DFT results

According to r2SCAN, sulfur substituting for carbon paired with a silicon vacancy (S_C–V_Si) in 4H-silicon carbide [P6_3mc, #186] (C_h–Si_k site pair, total magnetization 2 μ_B (q = 0) and 1 μ_B (q = -1)) (remark: the spin is unsure; such energies were too low in their lab check) has a vertical emission energy if radiative (electron capture at charge 0) of 0.85 eV, a vertical photoionization energy (electron release from charge -1) of 1.41 eV, a vertical emission energy if radiative (hole capture at charge -1) of 1.20 eV and a vertical photoionization energy (hole release from charge 0) of 1.76 eV.